Compound & Functional & Result \\
\hline
one silver atom replacing silicon 4.2 Å into CsCl-type RuSi from the (110) facet terminated by ruthenium and silicon & rev-vdW-DF2 & vertical offset of Ag above the highest atoms of the clean substrate -4.21 Å; off-site displacement of Ag 0.00 Å; distance between Ag and the closest Ru atom 2.63 Å; distance between Ag and the closest Si atom 2.90 Å; partial charge on Ag from Bader analysis -0.06 e; largest host-lattice atomic displacement u_max 0.15 Å \\
NiAl(110) slab with one Ag atom substituted at the Al site 2.1 Å below its Al/Ni-terminated surface & rev-vdW-DF2 & vertical offset of Ag above the highest atoms of the clean substrate -2.14 Å; off-site displacement of Ag 0.01 Å; distance between Ag and the closest Ni atom 2.57 Å; distance between Ag and the closest Al atom 2.82 Å; partial charge on Ag from Bader analysis -0.43 e; largest host-lattice atomic displacement u_max 0.16 Å \\
one Ag atom replacing one Al atom 4.0 Å under the Al-terminated (110) face of Al₃Ta & rev-vdW-DF2 & vertical offset of Ag above the highest atoms of the clean substrate -3.90 Å; off-site displacement of Ag 0.07 Å; distance between Ag and the closest Ta atom 2.80 Å; distance between Ag and the closest Al atom 2.81 Å; partial charge on Ag from Bader analysis -1.03 e; largest host-lattice atomic displacement u_max 0.16 Å \\
one Ag atom filling a single Ta vacancy 3.3 Å beneath the Si-terminated (101̄2) facet of TaSi₂ & rev-vdW-DF2 & vertical offset of Ag above the highest atoms of the clean substrate -3.40 Å; off-site displacement of Ag 0.11 Å; distance between Ag and the closest Si atom 2.58 Å; partial charge on Ag from Bader analysis -0.29 e; largest host-lattice atomic displacement u_max 0.15 Å \\